Within LAK on r2SCAN geometries, a Zn atom (bonded to 4 O; 3.31 Å from the defect) at interstitial H (charge -1; as H on metal; nearest metals Zn at 1.6 Å, Ga at 2.6 Å, Zn at 2.7 Å, Zn at 3.0 Å and Ga at 3.0 Å) in amorphous Ga-Zn-O with Ga:Zn = 1:5 (remark: such values missed their lab check; a learned potential made the glass; usually not the lowest form at this charge; includes a lasting rearrangement of the glass) is found to have a ⁶⁷Zn quadrupolar coupling constant C_Q of 16.5 MHz.

An ordered monolayer of the phosphonic acid C18H39O3P (R-PO(OH)2 → RPO3H* + ½ H2, R = octadecyl) on bare Pt(111) (3.75 molecules per nm², 1 per cell) was studied in optB88-vdW on rev-vdW-DF2 geometries (remark: not checked against measurements), where its ΔE_rxn per molecule (vs uncoated surface + gas, negative if favourable) equals -3.05 eV.